DFT results

Calculations on nitrogen impurity at the CSL Σ3 (112)[1-10] symmetric tilt boundary in face-centred cubic iridium (preferred segregation site, areal solute density 1/0.72 nm⁻²) with DFT-r2SCAN yield a nearest Ir neighbor distance of the N solute of 1.95 Å, a Bader charge on the N solute atom of -0.93 e and a N solute Voronoi volume of 10.8 Å^3. With DFT-r2SCAN, we obtain for N at the Ir/TiN coincidence interface (Ir(111) ∥ TiN(111), N-terminated) (site of lowest segregation energy, one solute atom per 1.02 nm², near-coincidence match of 16:13 surface cells, in-plane rotation 13.9°, misfit accommodated by straining TiN 0.8% and 0.8%) (remark: an idealized interface, with no sites tried inside the TiN) a nearest Ir neighbor distance of the N solute of 1.94 Å, a Bader charge on the N solute atom of -0.83 e and a N solute Voronoi volume of 12.0 Å^3.